Simulation summary

* Sr2ZrTiO6 (space group C2/m), +1.6% biaxial strain in the (001) plane: DFT-PBEsol volume per atom 13 Å^3/atom
* tetragonal BaAuGa3 (space group #107): PET-OMat-S (machine-learned potential) volume per atom 24 Å^3/atom
* monoclinic HfSn3O8 (space group #3): DFT (r2SCAN) volume per atom 12 Å^3/atom
* HfTi2Fe (space group Immm): MACE-MPA-0 (machine-learned potential) volume per atom 16 Å^3/atom